rev-vdW-DF2 predicts that an ordered monolayer of the phosphonic acid C12H11O3P (R-PO(OH)2 → RPO3H* + ½ H2, R = biphenyl-4-yl) on clean aluminum (111) surface (molecules packed at 3.63 per nm², 1 to a cell) (remark: this kind of calculation missed its lab check; such tilts were far too large) has a tilt angle of the tails relative to the surface normal of 34 degrees.